Calculated properties

With r2SCAN, we obtain for HfZrInC (P-3m1) an electric field gradient Vzz at Hf of 10.9 ×10²¹ V/m², a Hf-site field-gradient asymmetry parameter of 0.00, a magnitude of e²qQ/h at the Hf site of 885 MHz, a highest NQR transition frequency for Hf of 190 MHz, an electric field gradient Vzz at Zr of 4.89 ×10²¹ V/m² and a Zr-site field-gradient asymmetry parameter of 0.00.
With r²SCAN+rVV10, we obtain for KTlBeI4 (P21/m) an electric field gradient Vzz at Be of -0.033 ×10²¹ V/m², a Be-site field-gradient asymmetry parameter of 0.71, a magnitude of e²qQ/h at the Be site of 0.042 MHz and a highest NQR transition frequency for Be of 0.023 MHz.
Calculations on Co8RuSe8 (Fm-3m) with r2SCAN yield an electric field gradient Vzz at Co of 0.97 ×10²¹ V/m², a Co-site field-gradient asymmetry parameter of 0.64, a magnitude of e²qQ/h at the Co site of 9.84 MHz, a highest NQR transition frequency for Co of 2.02 MHz, an electric field gradient Vzz at Ru of -1.05 ×10²¹ V/m² and a Ru-site field-gradient asymmetry parameter of 0.00.
Calculations on FeAlF6 (R-3) with r²SCAN+U yield an electric field gradient Vzz at F of 11.2 ×10²¹ V/m² and a F-site field-gradient asymmetry parameter of 0.17.
Calculations on Ac2NpO5 (C2/c) with r²SCAN+U yield an electric field gradient Vzz at Ac of 40.6 ×10²¹ V/m² and an Ac-site field-gradient asymmetry parameter of 0.10.
With r2SCAN, we obtain for KLiZn2O3 (P42/mnm) an electric field gradient Vzz at K of -0.61 ×10²¹ V/m², a K-site field-gradient asymmetry parameter of 0.34, a magnitude of e²qQ/h at the K site of 0.895 MHz, a highest NQR transition frequency for K of 0.456 MHz, an electric field gradient Vzz at Li of 0.147 ×10²¹ V/m² and a Li-site field-gradient asymmetry parameter of 0.54.
With r2SCAN, we obtain for Na3Pd3In2 (P-62m) an electric field gradient Vzz at Na of -1.37 ×10²¹ V/m², a Na-site field-gradient asymmetry parameter of 0.78, a magnitude of e²qQ/h at the Na site of 3.44 MHz, a highest NQR transition frequency for Na of 1.88 MHz, an electric field gradient Vzz at Pd of -8.17 ×10²¹ V/m² and a Pd-site field-gradient asymmetry parameter of 0.24.
With r²SCAN+rVV10, we obtain for C12H8CdN2O4S (P-421m) an electric field gradient Vzz at S of 0.60 ×10²¹ V/m², a S-site field-gradient asymmetry parameter of 0.00, a magnitude of e²qQ/h at the S site of 1.01 MHz and a highest NQR transition frequency for S of 0.507 MHz.
With r2SCAN, we obtain for Sc3ZnIn2 (P4/mmm) an electric field gradient Vzz at Zn of 2.97 ×10²¹ V/m², a Zn-site field-gradient asymmetry parameter of 0.00, a magnitude of e²qQ/h at the Zn site of 8.76 MHz, a highest NQR transition frequency for Zn of 2.63 MHz, an electric field gradient Vzz at In of -6.44 ×10²¹ V/m² and an In-site field-gradient asymmetry parameter of 0.00.
Calculations on NaTlIn2Cl4 (P2/m) with r²SCAN+rVV10 yield an electric field gradient Vzz at Na of 0.156 ×10²¹ V/m², a Na-site field-gradient asymmetry parameter of 0.67, a magnitude of e²qQ/h at the Na site of 0.393 MHz, a highest NQR transition frequency for Na of 0.211 MHz, an electric field gradient Vzz at Tl of -4.42 ×10²¹ V/m² and a Tl-site field-gradient asymmetry parameter of 0.35.
With r²SCAN+U, we obtain for MnOF (Imma) an electric field gradient Vzz at Mn of 1.28 ×10²¹ V/m², a Mn-site field-gradient asymmetry parameter of 0.34, a magnitude of e²qQ/h at the Mn site of 10.2 MHz, a highest NQR transition frequency for Mn of 2.99 MHz, an electric field gradient Vzz at O of -7.94 ×10²¹ V/m² and an O-site field-gradient asymmetry parameter of 0.34.
Calculations on Fe7Ni (Im-3m) with r2SCAN yield an electric field gradient Vzz at Ni of 0.00 ×10²¹ V/m².
With r2SCAN, we obtain for LaZn2Al4 (Cmmm) an electric field gradient Vzz at La of 4.07 ×10²¹ V/m², a La-site field-gradient asymmetry parameter of 0.09, a magnitude of e²qQ/h at the La site of 20.3 MHz, a highest NQR transition frequency for La of 4.34 MHz, an electric field gradient Vzz at Zn of 0.85 ×10²¹ V/m² and a Zn-site field-gradient asymmetry parameter of 0.49.
Calculations on ScFe4Zn (F-43m) with r2SCAN yield an electric field gradient Vzz at Sc of 0.00 ×10²¹ V/m², an electric field gradient Vzz at Fe of -8.23 ×10²¹ V/m², a Fe-site field-gradient asymmetry parameter of 0.00 and an electric field gradient Vzz at Zn of 0.00 ×10²¹ V/m².
Calculations on La2ZnSnBi3 (P-4m2) with r²SCAN+rVV10 yield an electric field gradient Vzz at La of -4.48 ×10²¹ V/m², a La-site field-gradient asymmetry parameter of 0.64, a magnitude of e²qQ/h at the La site of 22.3 MHz, a highest NQR transition frequency for La of 4.58 MHz, an electric field gradient Vzz at Zn of 1.24 ×10²¹ V/m² and a Zn-site field-gradient asymmetry parameter of 0.00.
Calculations on MgFeIrO6 (P-31c) with r²SCAN+U yield an electric field gradient Vzz at O of 6.63 ×10²¹ V/m², an O-site field-gradient asymmetry parameter of 0.18, a magnitude of e²qQ/h at the O site of 4.11 MHz and a highest NQR transition frequency for O of 1.22 MHz.
With r2SCAN, we obtain for Ca3AlAs3 (Pnma) an electric field gradient Vzz at Al of -0.37 ×10²¹ V/m², an Al-site field-gradient asymmetry parameter of 0.86, a magnitude of e²qQ/h at the Al site of 1.33 MHz and a highest NQR transition frequency for Al of 0.358 MHz.
With r2SCAN, we obtain for Ca3In12Ga (P4/mmm) an electric field gradient Vzz at Ga of 1.28 ×10²¹ V/m², a Ga-site field-gradient asymmetry parameter of 0.00, a magnitude of e²qQ/h at the Ga site of 5.31 MHz and a highest NQR transition frequency for Ga of 2.65 MHz.
With r²SCAN+rVV10, we obtain for MgCdSe2 (P3m1) an electric field gradient Vzz at Mg of 0.151 ×10²¹ V/m², a Mg-site field-gradient asymmetry parameter of 0.00, a magnitude of e²qQ/h at the Mg site of 0.729 MHz, a highest NQR transition frequency for Mg of 0.219 MHz, an electric field gradient Vzz at Cd of -0.185 ×10²¹ V/m² and a Cd-site field-gradient asymmetry parameter of 0.00.
With r²SCAN+rVV10, we obtain for C7H5FO2 (P21/c) an electric field gradient Vzz at F of 26.9 ×10²¹ V/m² and a F-site field-gradient asymmetry parameter of 0.21.
With r2SCAN, we obtain for LaMg4Ag2 (P42/mnm) an electric field gradient Vzz at La of 3.43 ×10²¹ V/m², a La-site field-gradient asymmetry parameter of 0.89, a magnitude of e²qQ/h at the La site of 17.1 MHz, a highest NQR transition frequency for La of 3.34 MHz, an electric field gradient Vzz at Mg of 0.79 ×10²¹ V/m² and a Mg-site field-gradient asymmetry parameter of 0.11.
Calculations on Rh4GeSi3 (Pm) with r2SCAN yield an electric field gradient Vzz at Ge of -8.47 ×10²¹ V/m², a Ge-site field-gradient asymmetry parameter of 0.63, a magnitude of e²qQ/h at the Ge site of 40.1 MHz and a highest NQR transition frequency for Ge of 6.47 MHz.
Calculations on magnesium aluminate spinel with r2SCAN yield an electric field gradient Vzz at Mg of 0.00 ×10²¹ V/m², an electric field gradient Vzz at Al of -0.90 ×10²¹ V/m², an Al-site field-gradient asymmetry parameter of 0.00, a magnitude of e²qQ/h at the Al site of 3.20 MHz, a highest NQR transition frequency for Al of 0.961 MHz and an electric field gradient Vzz at O of -1.64 ×10²¹ V/m².
Calculations on KScSe2 (R-3m) with r²SCAN+rVV10 yield an electric field gradient Vzz at K of -2.05 ×10²¹ V/m², a K-site field-gradient asymmetry parameter of 0.00, a magnitude of e²qQ/h at the K site of 2.99 MHz, a highest NQR transition frequency for K of 1.50 MHz, an electric field gradient Vzz at Sc of 0.20 ×10²¹ V/m² and a Sc-site field-gradient asymmetry parameter of 0.00.